Simulation summary

1. ZrRhAs (P-62m), (10-10) facet, 11.5 Å film: DFT (PBEsol) (remark: doubtful: the cell's symmetry or starting geometry may have kept it from a lower structure) E_surf 2.17 J m-2
2. La2Y4Sn3O2 (I4/mmm), (101) facet, 9.1 Å film: MS1 (remark: doubtful: it includes the strain energy of another functional's geometry) E_surf 0.95 J m-2
3. NiAu2Sb6 (P-31m), (11-20) facet, 13.6 Å film: PET-OMat-S (machine-learned potential) E_surf 0.49 J m-2
4. InAl2Sb3 (Imm2), (010) surface, 20.0 Å film: TPSS (remark: doubtful: it includes the strain energy of another functional's geometry) E_surf 0.54 J m-2